Computed values

GFN1-xTB (tight binding) run on Al₄GaAs₅ (space group I-4, No. 82) finished: elastic Debye temperature θ_D = 309.7 K
r2SCAN meta-GGA run on InAlWO₆ (space group P-31c, No. 163) finished: volume = 11.0 Å³/atom
r²SCAN+rVV10 run on Mo₂Re₂S₃Te₅ (space group P3m1, No. 156), external pressure of 1.5 GPa finished: ΔV/V_0 = -3.596 %
DFT (PBEsol) run on In₃P₂Sb (space group I4/mmm, No. 139), external pressure of 2 GPa finished: volume = 22.3 Å³/atom